DFT-r2SCAN run on Ca₄NiCu [C2/c, No. 15] finished: nickel 3d occupation number per atom = 9.2, normalized first moment of the occupied Ni 3d projected density of states about EF = -1.53 eV, copper 3d occupation number per atom = 9.9, normalized first moment of the occupied Cu 3d projected density of states about EF = -2.91 eV
r2SCAN+rVV10 run on K₂Pd₃ThS₆ [Fmmm, No. 69] finished: centre of gravity of the occupied Th 5f states with respect to the top of the valence band = -1.53 eV, sulfur 3p occupation number per atom = 4.6, centre of gravity of the occupied S 3p states with respect to the top of the valence band = -2.48 eV
DFT-r2SCAN run on Hf₂Rh₉Sn [P4/mmm, No. 123] finished: imaginary part of the interband dielectric function at 0.5 eV = 81, imaginary part of the interband dielectric function at 0.75 eV = 57, imaginary part of the interband dielectric function at 1 eV = 59, imaginary part of the interband dielectric function at 1.25 eV = 49, imaginary part of the interband dielectric function at 1.5 eV = 42, imaginary part of the interband dielectric function at 2 eV = 20
r2SCAN+U run on CsLi₂CeBr₆ [R3̄, No. 148] finished: bromine electric field gradient (EFG) asymmetry parameter = 0.40, magnitude of the Br quadrupole coupling constant = 23.6 MHz, highest ν_NQR(Br) = 12.1 MHz
DFT-r2SCAN run on InAsO₄ [I4₁/a, No. 88] finished: E_f = -1.58 eV atom⁻¹; vs observed: InAsO4 (phase not stated): formation enthalpy -233.8 kcal/mol (298 K)
DFT-r2SCAN run on Na₂ZnSi₃O₈ [P2₁, No. 4] finished: elastic constant C11 = 100 GPa, elastic constant C12 = 38.0 GPa, elastic constant C13 = 39.1 GPa, elastic constant C22 = 104 GPa, elastic constant C23 = 13.2 GPa, elastic constant C33 = 87.4 GPa
DFT-r2SCAN run on LaRe₄GeSi [Amm2, No. 38] finished: free-carrier plasma energy without interband screening = 3.06 eV, minimum unscreened plasma energy over polarizations = 1.75 eV, lowest-energy plasmon = 16.55 eV, solar absorptance αs (opaque) = 53 %, T_lum (film thickness 10 nm) = 28 %, spectral width of the hyperbolic regime = 0.00 eV
DFT-r2SCAN run on Ca₂IrCu₃Sn₄ [P4̄m2, No. 115] finished: DOS at the Fermi level = 0.45 per eV per atom
DFT-r2SCAN run on NbMo [Cmmm] finished: small-sphere absorption in water over the 400–700 nm range = 11 μm²/μm³, small-sphere absorption in water over the 700–1350 nm range = 3.6 μm²/μm³
r2SCAN+rVV10 shifted to the HSE06 gap run on CuScSb₂S₅ [Cmc2₁, No. 36] finished: long-wavelength limit of the optical refractive index n∞ = 3.01, optical permittivity ε_opt = 9.04, RI at 589 nm = 3.44, optical anisotropy Δn in the long-wavelength limit = 0.201, 589 nm birefringence = 0.270, lowest photon energy with direct absorption coefficient α_dir ≥ 1 μm⁻¹ = 1.85 eV
DFT-r2SCAN run on Au₇Sb [C2/m, No. 12] finished: free-carrier plasma energy without interband screening = 6.01 eV, minimum unscreened plasma energy over polarizations = 5.80 eV, plasmonic figure of merit −ε′/ε″ at 633 nm = 0.89, solar absorptance αs (opaque) = 28 %, T_lum (film thickness 10 nm) = 27 %, spectral width of the hyperbolic regime = 0.00 eV
DFT-r2SCAN run on SrPd₂Sb₂ [P4/nmm, No. 129] finished: spectral width of the hyperbolic regime = 0.00 eV, interband ε2 averaged over 800–2500 nm = 35